Calculated properties

compound & case & functional & remark & energy relative to the average of the two neighboring charge states (positive if this form is never stable) [eV] \\
\hline
low-density a-InGaZnO$_4$ (ρ = 5.24 g/cm³) & O vacancy holding one H (charge 0; as H on metal; the missing O was bonded to 2 Ga and 1 Zn; nearest metals Ga at 1.8 Å, Ga at 2.0 Å, Zn at 2.3 Å, In at 3.4 Å and In at 3.9 Å) & HSE06 & not checked against measurements; a learned potential made the glass; it may ionize in a larger cell & 0.56 \\
amorphous In-Ga-Zn oxide (In:Ga:Zn = 1:3:2) & O vacancy (charge +1; the missing O was bonded to 2 Ga and 2 Zn; nearest metals Zn at 1.4 Å, Ga at 1.8 Å, Zn at 2.3 Å, Ga at 2.3 Å and Ga at 3.4 Å) & HSE06 & not checked against measurements; a learned potential made the glass & 0.94 \\
a-InGaZnO (In:Ga:Zn = 2:3:1) & O vacancy (charge +1; the missing O was bonded to 1 In, 2 Ga and 1 Zn; nearest metals Ga at 1.8 Å, Ga at 2.3 Å, In at 2.3 Å, Zn at 2.8 Å and Ga at 3.4 Å) & HSE06 & not checked against measurements; a learned potential made the glass & 1.02 \\
a-InGaZnO (In:Ga:Zn = 1:4:1) & O vacancy holding one H (charge 0; as H on metal; the missing O was bonded to 2 Ga and 1 Zn; nearest metals Ga at 1.8 Å, Ga at 2.0 Å, Zn at 2.1 Å, Ga at 2.9 Å and Ga at 3.6 Å) & HSE06 & not checked against measurements; a learned potential made the glass; it may ionize in a larger cell & 0.88 \\
gallium zinc oxide (amorphous, 1 Ga per 1 Zn) & O vacancy (charge +1; the missing O was bonded to 1 Ga and 2 Zn; nearest metals Ga at 1.8 Å, Zn at 2.1 Å, Zn at 2.2 Å, Ga at 2.9 Å and Ga at 3.3 Å) & HSE06 & not checked against measurements; a learned potential made the glass & 0.94 \\
indium gallium oxide (amorphous, 1 In per 5 Ga) & O vacancy (charge +1; the missing O was bonded to 1 In and 2 Ga; nearest metals Ga at 1.8 Å, Ga at 2.0 Å, In at 2.1 Å, Ga at 3.6 Å and Ga at 3.6 Å) & HSE06 & not checked against measurements; a learned potential made the glass & 0.34 \\
gallium zinc oxide (amorphous, 5 Ga per 1 Zn) & O vacancy holding one H (charge 0; as H on metal; the missing O was bonded to 3 Ga; nearest metals Ga at 1.3 Å, Ga at 1.7 Å, Ga at 2.8 Å, Ga at 3.3 Å and Ga at 3.5 Å) & HSE06 & not checked against measurements; a learned potential made the glass & 0.99 \\
amorphous Ga-Zn oxide (Ga:Zn = 1:2) & O vacancy holding one H (charge 0; as H on metal; the missing O was bonded to 1 Ga and 3 Zn; nearest metals Ga at 2.0 Å, Zn at 2.0 Å, Zn at 2.3 Å, Zn at 2.6 Å and Ga at 3.5 Å) & HSE06 & not checked against measurements; a learned potential made the glass & 0.59 \\